1. O vacancy near the interface of the (001) face of monoclinic HfO₂ on amorphous SiO₂, 6.2 Å into the a-SiO₂ from interface 1: HISS (remark: one site in one model; shallow levels aren't counted; includes a wider rearrangement of the stack) lowest-energy charge state with the Fermi level at the valence-band maximum of monoclinic HfO₂ 2 e, most stable charge state with the Fermi level at the conduction-band minimum of monoclinic HfO₂ 0.00 e